Simulation summary

PBE run on chromium zirconium titanium nitride Cr₂ZrTiN₄ (No. 25), +1% uniaxial strain along [010] finished: density of states N(E) averaged over approximately EF ± 0.2 eV = 0.270 states/eV per atom, spin polarisation near the Fermi level = -45.84 %, highest spin moment of any atom = 2.387 Bohr magnetons
PBEsol run on HfTiCN (No. 123) finished: density of states N(E) averaged over approximately EF ± 0.2 eV = 0.279 states/eV per atom, Fermi velocity averaged over the Fermi surface = 6.936 10⁵ m/s, shear modulus (VRH average) = 199.6 GPa, Young's modulus E in the Hill approximation = 482.6 GPa, C11 = 558.1 GPa, C12 = 189.3 GPa
WC run on cubic perovskite CaMoO3 (Pm-3m) finished: density of states N(E) averaged over approximately EF ± 0.2 eV = 0.347 states/eV per atom
PBE run on Ti₄C₃N (No. 166) finished: density of states N(E) averaged over approximately EF ± 0.2 eV = 0.210 states/eV per atom